DFT results

Within transition-state theory on r2SCAN+rVV10, the reaction Zr-O + H2O → Zr-OH + H-O of one molecule with one Zr-O bond in ZrO2 (amorphous) (attack at the Zr of one ZrO7 unit, 2.05 Å bond taken as typical, leaving O shared by 3 Zr at 98° and 140° to this bond) (remark: not checked against measurements; a learned potential made the glass; other bonds change too; may be several orders of magnitude too high; the search is unsure in glasses with a metal; the attacked bond doesn't fully break; no tunnelling or back reaction) is found to have a log₁₀ of the elementary-step rate constant in s⁻¹ once the molecule has reached the bond, at 25 °C of 11.4 and a log₁₀ k_eff (effective rate per bond in s⁻¹, equilibrium with 1 bar gas, 25 °C) of -22.8.
an unsupported (011) nanosheet comprising 8 cationic layers of m-HfO2 (P21/c) (clean surface, 1×2 supercell) was studied in r2SCAN+rVV10 (remark: not checked against measurements; the k-mesh can miss a band edge), where its EA (bulk band edge, mean of both faces) equals 1.81 eV.